N incorporated interstitially at the interface of a commensurate heterostructure of tetragonal WSi₂(110) and Ta-terminated WC-type TaN(0001), one solute per 0.71 nm² of interface, lattice-matched at 4:9 surface cells with a 0.2° twist, mismatch strain of 3.1% and 2.3% taken up by TaN by r²SCAN (remark: not checked against measurements; an idealized interface, with no sites tried inside the TaN; the host has moments that may be an artifact; the conductor would break within itself first) => surface segregation energy of an interstitial solute from bulk WSi₂ onto the TaN fracture surface (< 0 when bound) -6.35 eV